Task: estimate the transition-state theory on optB88-vdW//r²SCAN+rVV10 result for the reaction Mo(NtBu)2(NMe2)2 → Mo(NtBu)2(NMe2)* + NMe2* (Mo(NtBu)2(NMe2)2 = bis(tert-butylimido)bis(dimethylamido)molybdenum) at a full inhibitor layer of 3-hexyne (bound by hexyne → C6H9* + ½ H2; 3.4 per nm²), less one molecule per cell, on clean W(110) surface (1.48 nm² supercell, gas pressure 10 Pa) (remark: not checked against measurements; a higher saddle may lie on the way; a product has no bond to the surface, and might desorb; other bonds change too; the inhibitors move aside, over an unknown barrier; with estimated vibrations).
Answer: log10 of the reverse rate constant in s⁻¹ at 250 °C -15.9